Computed values

| Compound | Space group | System | Theory | Remark | Result |
|---|---|---|---|---|---|
| SrAgPdGe2 | I-4m2 | - | PET-MAD-S 1.6 (machine-learned potential) | - | elastic constant C44 40.32 GPa; ν_VRH 0.318; longitudinal sound speed in the polycrystalline material 4.051 km/s; transverse sound velocity vt of the polycrystalline aggregate 2.091 km/s; elastic-constant Debye temperature TD 255.0 K |
| SrNiCuZn | R3m | - | hybrid DFT (HSE06) | doubtful: it includes the strain energy of another functional's geometry | formation enthalpy -0.14 eV/atom |
| Br4 I2 Nb1 O2 Ta1 | Cm | - | DFT-LDA | - | theoretical band gap Eg 0.92 eV |
| hexagonal iron monogermanide | P6/mmm | - | PBEsol+DMFT | - | max. long-lived d moment (PM state) 1.189 μ_B; largest equal-time local magnetic moment of any d shell 2.013 μ_B; quasiparticle mass renormalization 2.934 |
| B2 P1 Sb1 | R3m | - | r2SCAN+SOC | - | formation enthalpy 0.08 eV/atom |
| F8 Mg1 Y2 | C2/m | -1.5% uniaxial deformation along [010] | AM05 | - | theoretical band gap Eg 7.42 eV |
| RhPt | R-3m | - | DFT (r2SCAN) | - | formation enthalpy -0.01 eV/atom |
| B2AsN | P-4m2 | +0.5% biaxial strain in the (001) plane | DFT-LDA | - | total energy per atom referenced to zero strain 0.607 meV atom⁻¹; direction-averaged in-plane stress σip (positive for tension) 2.312 GPa |
| Cr1 Na1 S4 Ti1 | Cm | at 2.5 GPa | MACE-MPA-0 (machine-learned potential) | - | minimum optical phonon frequency ω_min at the Γ point (imaginary modes negative) 82.92 cm⁻¹ |
| Cu2HgSiSeTe3 | Cm | - | DFT (r2SCAN) | - | lattice parameter a 8.557 angstrom; b-axis lattice constant 8.584 angstrom; unit-cell edge length c 7.162 angstrom; density ρ 6.380 g/cc; mean distance to the closest neighbouring atom 2.493 angstrom; angle β between the conventional lattice vectors a and c 126.0 ° |
| ordered Sn0.6Si0.4 | Imm2 | -1% uniaxial deformation along [010] | r2SCAN+D3(BJ) | - | electronic DOS in a window of about ±0.2 eV centered on the Fermi energy 0.042 states/eV per atom |
| Pb2BiNbO6 | C2/m | - | DFT (PBEsol) | - | formation enthalpy -1.71 eV/atom |
| Ag2 In1 Ta1 | F-43m | - | hybrid DFT (HSE06) | doubtful: it includes the strain energy of another functional's geometry | formation enthalpy 0.45 eV/atom |
| MgLaY | I4mm | - | DFT (PBEsol) | - | compression modulus 38 GPa |
| C2 N2 Nb3 V1 | Pmm2 | - | DFT (PBEsol) | - | minimum optical phonon frequency ω_min at the Γ point (imaginary modes negative) 140.6 cm⁻¹ |
| Ca3Tl3SeS2Cl3 | Cm | - | rVV10 | - | compression modulus 28 GPa |
| Cu2 Mg1 Sr1 Zn2 | P-3m1 | - | DFT (PBEsol) | - | electrical resistivity at 300 K 8.4 μΩ·cm |
| Si1 Ta1 | P2_13 | - | DFT (r2SCAN) | - | electron-phonon coupling parameter 0.344; electron mean free path (EMFP) at 300 K 8.543 nm |
| Nb5 Ni1 | P4/mmm | - | hybrid DFT (HSE06) | - | theoretical band gap Eg 0.00 eV |
| Ag1 Cd1 H6 Ir1 | F-43m | - | hybrid DFT (HSE06) | - | average volume per atom 9.3 A^3/atom |
| Al2 Ba1 Mg6 | P4/mmm | - | PET-OMat-S (machine-learned potential) | without LO-TO splitting | ω_max(Γ) 287 cm⁻¹ |
| Ir2 W1 | Cmcm | - | r2SCAN-L | - | electronic DOS in a window of about ±0.2 eV centered on the Fermi energy 0.572 states/eV per atom |
| Ge1 Mn2 | P6_3/mmc | +1% (0001) biaxial strain | DFT (r2SCAN) | - | minimum optical phonon frequency ω_min at the Γ point (imaginary modes negative) 113.1 cm⁻¹ |
| Ca2CdS3 | Immm | - | HISS | - | theoretical band gap Eg 1.88 eV |